hydroxylated (101) surface of α-cristobalite SiO2, 4.9 OH nm⁻², all single silanols, reaction O-H* + Ni(acac)2 → O-Ni(acac)* + Hacac (first ligand exchange), lateral cell area of 1.63 nm²
functional: transition-state theory on HSE06-D3(BJ)//r2SCAN+rVV10
remark: r2SCAN+rVV10 missed its lab check on barriers; a spin crossing wasn't calculated; its electronic state is in doubt; the products lie above the transition state
log k (base 10, s⁻¹) referenced to the adsorbed state, T = 100 °C: 1.6
log k (base 10, s⁻¹) referenced to the adsorbed state, T = 200 °C: 4.0
log k (base 10, s⁻¹) referenced to the adsorbed state, T = 300 °C: 5.6
log k (base 10, s⁻¹) referenced to the adsorbed state, T = 400 °C: 6.6

pristine surface of amorphous InGaZnO4, surface O atom (bonded to Ga, and to Si of the adsorbate; 0.2 Å above the adsorbate-free surface's top heavy atom) beside reacted SiH4 (split into SiH3 (on O) and H (on Ga)), 0.86 nm⁻² coverage
functional: r2SCAN+rVV10
remark: one small patch, and a learned potential made the glass; other products may be lower
length of the O–Ga bond: 1.79 Å
oxygen–silicon bond distance to the adsorbate: 1.64 Å

t-HfO2 (100) slab in vacuum (P42/nmc, 8 cation layers), Miller indices referred to a 3.6 × 3.6 × 5.2 Å cell, 3 H2O adsorbed per 37 Å² surface cell on each side
functional: r2SCAN+rVV10
remark: not checked against measurements; it may have no barrier to the lower form; only metastable
mean Bader charge of the cations in cation layer 1, counted inward from the surface and averaged over the two faces: 2.64 e
mean Bader charge of the cations in cation layer 2, counted inward from the surface and averaged over the two faces: 2.68 e
mean Bader charge of the cations in cation layer 3, counted inward from the surface and averaged over the two faces: 2.67 e
mean Bader charge of the cations in cation layer 4, counted inward from the surface and averaged over the two faces: 2.68 e

ruthenium metal (#194), freestanding 0.94-nm-diameter nanowire oriented along the [2-1-10] direction, 14 atoms per unit cell
functional: r²SCAN
remark: magnetic here, unlike the bulk, perhaps spuriously; functionals differ widely on its moments; its moments gain little, and may vanish with more k-points
density of states at the Fermi level: 1.06 states/(eV atom)

breakdown of CHCCC already adsorbed on molybdenum (110) into CHC* and C2*
functional: harmonic transition-state theory on optB88-vdW//rev-vdW-DF2
remark: the same calculation in rev-vdW-DF2 missed its lab check on barriers
log₁₀ of the forward rate constant k_f (s⁻¹) at 200 °C: 7.4
log₁₀ of the forward rate constant k_f (s⁻¹) at 300 °C: 8.4
log₁₀ of the forward rate constant k_f (s⁻¹) at 400 °C: 9.1
log10 k_b (s⁻¹ per site, unit coverages) at 300 °C: -0.3

Cl-terminated Si(100)-(2×1) (one Cl per dimer atom), C atom (in C3H6O; bonded to O and 2 C, and to Si of the surface) of reacted acetone (inserted into a surface Si-Si bond), 0.85 nm⁻² coverage
functional: PBEsol ΔSCF on r2SCAN+rVV10 geometries
remark: other products may be lower
C 1s core-electron binding energy (CEBE) from the adsorbate-free substrate's vacuum level on a scale anchored to one measured line: 291.14 eV